Calculated properties

alpha-Y2TiO5, P interstitial by the study of a defect (r2SCAN, against HSE06's band edges) => formation energy of the defect with the Fermi level at mid-gap, under growth conditions that favour it 1.60 eV, midgap interstitial formation energy E_form relative to the elemental phase 1.51 eV
monoclinic BaSn2S3 (P21/m, #11), Co interstitial by the study of a defect (r2SCAN+rVV10, against HSE06's band edges) => formation energy of the defect with the Fermi level at mid-gap, under growth conditions that favour it 1.43 eV, midgap interstitial formation energy E_form relative to the elemental phase 1.34 eV
monoclinic Ca7V3N9 (P21/m, #11), Ti-on-vanadium substitution by the study of a defect (r2SCAN, against HSE06's band edges, with one trapped carrier's self-interaction removed) => formation energy of the defect with the Fermi level at mid-gap, under growth conditions that favour it -0.55 eV
tetragonal Mg2CdZn2Te5 (I-4m2, #119), Tl-on-Mg substitution by the study of a defect (r2SCAN+rVV10, against HSE06's band edges) => formation energy of the defect with the Fermi level at mid-gap, under growth conditions that favour it 0.87 eV, mid-gap defect formation energy minimised over sites and allowed chemical potentials 0.87 eV
tetragonal Sn2GeSi (I-42d, #122), Mg interstitial by the study of a defect (r2SCAN, against HSE06's band edges) => formation energy of the defect with the Fermi level at mid-gap, under growth conditions that favour it 1.68 eV, midgap interstitial formation energy E_form relative to the elemental phase 1.15 eV
Zn2SiO4 (Pbca), Sb on Si's site by the study of a defect (r2SCAN, against HSE06's band edges) => formation energy of the defect with the Fermi level at mid-gap, under growth conditions that favour it 1.06 eV
monoclinic ScGa7N8 (Cm, #8), interstitial Sc by the study of a defect (r2SCAN, against HSE06's band edges, with one trapped carrier's self-interaction removed) => formation energy of the defect with the Fermi level at mid-gap, under growth conditions that favour it 4.50 eV, midgap interstitial formation energy E_form relative to the elemental phase 1.45 eV
orthorhombic CaSi2B2O8 (Pnma, #62), Fe interstitial by the study of a defect (r2SCAN, against HSE06's band edges) => formation energy of the defect with the Fermi level at mid-gap, under growth conditions that favour it 3.58 eV, midgap interstitial formation energy E_form relative to the elemental phase 3.58 eV
monoclinic Cu6Zn3Sn3Se4S8 (Cm, #8), Pt-on-Cu substitution by the study of a defect (r2SCAN, against HSE06's band edges) => formation energy of the defect with the Fermi level at mid-gap, under growth conditions that favour it 2.16 eV
zircon-type ScPO4, Li interstitial by the study of a defect (r2SCAN, against HSE06's band edges, with one trapped carrier's self-interaction removed) => formation energy of the defect with the Fermi level at mid-gap, under growth conditions that favour it 0.64 eV, midgap interstitial formation energy E_form relative to the elemental phase -1.28 eV
In3GaSb4 (P-43m), interstitial Ni by the study of a defect (r2SCAN+rVV10, against HSE06's band edges) => formation energy of the defect with the Fermi level at mid-gap, under growth conditions that favour it 2.00 eV, midgap interstitial formation energy E_form relative to the elemental phase 1.46 eV
monoclinic Mg5ZnO6 (C2/m, #12), Ne interstitial by the study of a defect (r2SCAN, against HSE06's band edges) => formation energy of the defect with the Fermi level at mid-gap, under growth conditions that favour it 6.53 eV, midgap interstitial formation energy E_form relative to the elemental phase 6.53 eV
trigonal Bi4SiSe7 (P-3m1, #164), O interstitial by the study of a defect (r2SCAN+rVV10, against HSE06's band edges) => formation energy of the defect with the Fermi level at mid-gap, under growth conditions that favour it 1.29 eV, midgap interstitial formation energy E_form relative to the elemental phase -3.19 eV
thortveitite-type Y2Si2O7, S interstitial by the study of a defect (r2SCAN, against HSE06's band edges) => formation energy of the defect with the Fermi level at mid-gap, under growth conditions that favour it 3.46 eV, midgap interstitial formation energy E_form relative to the elemental phase 3.46 eV
hexagonal La2O3 (P-3m1, #164), Br interstitial by the study of a defect (r2SCAN, against HSE06's band edges) => formation energy of the defect with the Fermi level at mid-gap, under growth conditions that favour it 4.40 eV, midgap interstitial formation energy E_form relative to the elemental phase 3.07 eV
monoclinic GeP (C2/m), interstitial Fe by the study of a defect (r2SCAN+rVV10, against HSE06's band edges) => formation energy of the defect with the Fermi level at mid-gap, under growth conditions that favour it 3.01 eV, midgap interstitial formation energy E_form relative to the elemental phase 1.30 eV
HfO2 (Pca21), interstitial Ag by the study of a defect (r2SCAN, against HSE06's band edges) => formation energy of the defect with the Fermi level at mid-gap, under growth conditions that favour it 6.10 eV, midgap interstitial formation energy E_form relative to the elemental phase 6.10 eV
coesite (SiO2), Li interstitial by the study of a defect (r2SCAN, against HSE06's band edges, with one trapped carrier's self-interaction removed) => formation energy of the defect with the Fermi level at mid-gap, under growth conditions that favour it 0.26 eV, mid-gap formation enthalpy ΔHf of the Li interstitial (Δμ_Li = 0 relative to the element) -1.23 eV
monoclinic AgGaTeS (Cc, #9), Bi-on-Te substitution by the study of a defect (r2SCAN+rVV10, against HSE06's band edges) => formation energy of the defect with the Fermi level at mid-gap, under growth conditions that favour it 1.57 eV
FeSi-type RuSi (P213, #198), Rh-on-Ru substitution by the study of a defect (r2SCAN, against HSE06's band edges) => formation energy of the defect with the Fermi level at mid-gap, under growth conditions that favour it 0.33 eV
orthorhombic Al4SnO7 (Pmn21, #31), N-on-O substitution by the study of a defect (r2SCAN, against HSE06's band edges, with one trapped carrier's self-interaction removed) => formation energy of the defect with the Fermi level at mid-gap, under growth conditions that favour it 2.49 eV
ZnIn4P4S (R3m), interstitial Cu by the study of a defect (r2SCAN, against HSE06's band edges) => formation energy of the defect with the Fermi level at mid-gap, under growth conditions that favour it 0.81 eV, midgap interstitial formation energy E_form relative to the elemental phase 0.81 eV
rhombohedral MgB9N (R-3m, #166), Ga interstitial by the study of a defect (r2SCAN, against HSE06's band edges) => formation energy of the defect with the Fermi level at mid-gap, under growth conditions that favour it 5.84 eV, midgap interstitial formation energy E_form relative to the elemental phase 5.84 eV
AgCuHgSnTe4 (I-4), interstitial S by the study of a defect (r2SCAN, against HSE06's band edges) => formation energy of the defect with the Fermi level at mid-gap, under growth conditions that favour it 1.56 eV, midgap interstitial formation energy E_form relative to the elemental phase 1.05 eV
orthorhombic Pb5Zr2Ti3O15 (Pmm2, #25), Ni interstitial by the study of a defect (r2SCAN, against HSE06's band edges) => formation energy of the defect with the Fermi level at mid-gap, under growth conditions that favour it 0.60 eV, midgap interstitial formation energy E_form relative to the elemental phase 0.60 eV
rhombohedral PdGe64 (R-3m, #166), Au interstitial by the study of a defect (r2SCAN, against HSE06's band edges) => formation energy of the defect with the Fermi level at mid-gap, under growth conditions that favour it 1.80 eV, midgap interstitial formation energy E_form relative to the elemental phase 1.80 eV
Ba3Te2O9 (P63/mmc), K on Ba's site by the study of a defect (r2SCAN, against HSE06's band edges, with one trapped carrier's self-interaction removed) => formation energy of the defect with the Fermi level at mid-gap, under growth conditions that favour it 0.43 eV
rhombohedral La3YO6 (R-3, #148), Mg-on-Y substitution by the study of a defect (r2SCAN, against HSE06's band edges, with one trapped carrier's self-interaction removed) => formation energy of the defect with the Fermi level at mid-gap, under growth conditions that favour it 0.32 eV
rhombohedral Sb2Se2S (R-3m, #166), Br-on-Se substitution by the study of a defect (r2SCAN+rVV10, against HSE06's band edges) => formation energy of the defect with the Fermi level at mid-gap, under growth conditions that favour it 0.33 eV
monoclinic YTa3N6 (P21/m, #11), Se interstitial by the study of a defect (r2SCAN, against HSE06's band edges) => formation energy of the defect with the Fermi level at mid-gap, under growth conditions that favour it 5.10 eV, midgap interstitial formation energy E_form relative to the elemental phase 4.22 eV
B-Nb2O5, Ru interstitial by the study of a defect (r2SCAN, against HSE06's band edges, with one trapped carrier's self-interaction removed) => formation energy of the defect with the Fermi level at mid-gap, under growth conditions that favour it -0.83 eV, mid-gap formation enthalpy ΔHf of the Ru interstitial (Δμ_Ru = 0 relative to the element) -0.83 eV
orthorhombic MgSnAsP (I212121, #24), Ar interstitial by the study of a defect (r2SCAN+rVV10, against HSE06's band edges) => formation energy of the defect with the Fermi level at mid-gap, under growth conditions that favour it 3.13 eV, midgap interstitial formation energy E_form relative to the elemental phase 3.13 eV